Q: What does PBE give for Cd5Se2Te3 (I-4m2)?
A: The calculated smallest direct gap is 0.429 eV.

Q: What does PBEsol+D3(BJ) give for Cs2PbSnCl6 (#123)?
A: The calculated smallest direct gap is 1.355 eV.

In experiments on ZnS (β, zincblende, F-43m), the band gap is 3.84 eV.
Task: estimate the PBEsol result for ZnS (#156).
Answer: calculated smallest direct gap 1.884 eV

Q: What does PBE0@PBE give for ordered W0.5Mo0.5O3 (#6) ((001)-plane biaxial strain: +3%, cell clamped out of plane)?
A: The calculated smallest direct gap is 5.022 eV.